DFT results

Task: estimate the r2SCAN+rVV10 result for PtPoI8 (#5).
Answer: formation energy from the elements -0.17 eV atom⁻¹

Task: estimate the r2SCAN+rVV10 result for RbLuHf2O6 (#11).
Answer: formation energy from the elements -3.47 eV atom⁻¹